Computed values

BeCdO2 in I-42d; r²SCAN+D3(BJ)-ATM; volume 10.3 Å³ per atom